compound	space group	case	functional	remark	result	expt.
BiAg3Rb2KSb	R3m, #160	-	HLE17	-	orientationally averaged effective hole mass (harmonic average) 0.912 mₑ	-
ZrHf2Se4Te2	P-3m1, #164	-	SCAN+rVV10	-	average volume per atom 27.1 Å3/atom	-
AgLaKFrCl6	F-43m, #216	-	SCAN	-	orientationally averaged effective hole mass (harmonic average) 0.935 mₑ	-
MnCo2Ge	Fm-3m	+1.6% biaxial strain in the (001) plane	TASK	doubtful: the run may have ended in a false, metastable or unconverged electronic or spin state	net spin moment 1.33 μB per atom	unstrained MnCo2Ge (Fm-3m): saturation moment per atom = 1.27 μB (magnetisation measurement)